{"compound": "Ca₂PdZn₄Ge₃", "space_group": "P4̄m2, tetragonal", "method": "r2SCAN", "reflectivity for light of wavelength 450 nm [%]": 53, "reflectivity for light of wavelength 550 nm [%]": 49, "reflectivity for light of wavelength 633 nm [%]": 46, "reflectivity for light of wavelength 650 nm [%]": 45}
{"compound": "Y₃CuS₂", "space_group": "Immm, orthorhombic", "method": "r2SCAN", "CIELAB lightness L*": 69, "a* (CIELAB colour)": -2, "CIELAB b*": 9, "CIELAB chroma C*": 9}
{"compound": "La₂ScIr₃Ge₄", "space_group": "P4̄m2, tetragonal", "method": "r2SCAN", "optical dielectric constant (real part, 633 nm)": -0.48, "ε″(633 nm)": 14}
{"compound": "Cs₂CeSnS₄", "space_group": "P2/m, monoclinic", "method": "r²SCAN+rVV10 shifted to the HSE06 gap", "real part of the refractive index for E ∥ a at 589 nm": 1.80, "refractive index n_b at 589 nm": 2.46, "refractive index at 589 nm normal to the ab plane": 2.46}
{"compound": "La₂Pd₂Ga", "space_group": "Immm, orthorhombic", "method": "r2SCAN", "number of electrons in occupied 4s states per Ga atom": 1.2, "centroid of the occupied Ga 4s PDOS (E_F = 0) [eV]": -6.31, "number of electrons in occupied 4p states per Ga atom": 2.2, "centroid of the occupied Ga 4p PDOS (E_F = 0) [eV]": -1.93}
{"compound": "K₃Mg₂CdCl₉", "space_group": "P3̄m1, trigonal", "method": "r²SCAN+rVV10", "cell volume per atom [A^3/atom]": 25.2}
{"compound": "Y₂PtAg", "space_group": "Fm3̄m, cubic", "method": "r2SCAN", "optical absorption per unit volume of a small spherical particle in water between 400 and 700 nm [μm²/μm³]": 33, "optical absorption per unit volume of a small spherical particle in water between 700 and 1350 nm [μm²/μm³]": 5.6}
{"compound": "C₇H₈CuN₄S₂", "space_group": "P1̄, triclinic", "method": "r²SCAN+rVV10 shifted to the HSE06 gap", "calculated optical absorption onset relative to E_g [eV]": 0.05, "threshold energy for direct absorption of 10 per micrometer [eV]": 2.98, "direct absorption coefficient at 589 nm [per μm]": 0.00, "photovoltaic efficiency limit of a 0.5 μm film from direct optical transitions [%]": 15.1}